Crystal; Space group; Case; Theory; Remark; Result; expt.
aluminum indium arsenide Al7InAs8; P-3m1, No. 164; keeping the Al7InP8 lattice; DFT (LDA); -; theoretical Eg 0.00 eV; -
Sc4Ag4Te7Se; R3m; -; r2SCANh; -; theoretical minimum vertical band gap 1.243 eV; -
Zr2TeSe; P-6m2, No. 187; -; DFT-HSE06; doubtful: it includes the strain energy of another functional's geometry; E_form -1.22 eV/atom; -
Rh3AgCu2Al2 intermetallic; Pmmm, No. 47; uniaxial [010] strain of -0.8%; SevenNet-0 (machine-learned potential); -; cell volume per atom 13.8 Å³/atom; -
Hg2Ge2TeSe; P21/m, No. 11; -; DFT-r2SCAN; -; "R(589 nm) 65.30 %; refractive index at 589 nm 3.582; 589 nm extinction coefficient 4.505; refractive index at 193 nm 0.771; 193 nm extinction coefficient 1.785"; -
Zr3Ir2PdZnIn2; Amm2; -; DFT-r2SCAN; -; density of states within about 0.2 eV of the Fermi energy 0.530 states/eV per atom; -
Fe3CoPd4; P4/mmm; -; EAM (force field); without LO-TO splitting; ω_max(Γ) 249 cm-1; -
AgTlMnTe2; F222; -; DFT-HSE06; -; theoretical Eg 1.51 eV; -
copper aluminum sulfide CuAlS2; P42/m, No. 84; -; DFT-r2SCAN; -; "mass per unit volume 2.728 g/cm^3; average nearest-neighbor distance 2.179 Å; a 5.647 Å; length of lattice vector c 5.904 Å; average distance from the S site to its 3 nearest neighbors 2.234 Å"; CuAlS2 (chalcopyrite, I-42d): density = 3.47 g/cm³
Cd2Zn2SeTe3; Fmm2, No. 42; Fmm2-ordered; evGW0@r2SCAN; -; theoretical Eg 1.55 eV; -
Ta2CN; P3m1, No. 156; -; DFT-r2SCAN; -; "a 3.256 Å; length of lattice vector c 5.893 Å; mass per unit volume 11.91 g/cm^3; average nearest-neighbor distance 2.040 Å; min. NN distance for Ta 2.038 Å"; -
CaAgF4; I4/mcm; -; optB88-vdW; -; E_form -2.82 eV/atom; -
Ge7S2SeTe4; R3m, No. 160; (0001) plane strained biaxially by +1.6%, remaining dimensions unchanged; DFT-PBEsol; -; "elastic strain energy 4.711 meV per atom; mean in-plane stress σ∥ (positive = tensile) 2.059 GPa"; -
K2LiBi intermetallic; Cmcm, No. 63; -; optB86b-vdW; -; E_form -0.47 eV/atom; -
Ca3Mn2CoRu3As6; F222, No. 22; -; DFT-r2SCAN; doubtful; "density of states within about 0.4 eV of the Fermi energy 0.474 states/eV per atom; spin polarisation near the Fermi level -0.51 %; maximum local spin moment 3.001 Bohr magnetons"; -
Ba2La2Cu2Se3S3; Pm, No. 6; biaxially strained by +3% in the (001) plane; DFT-r2SCAN; -; effective mass of electrons 0.62 m_0; -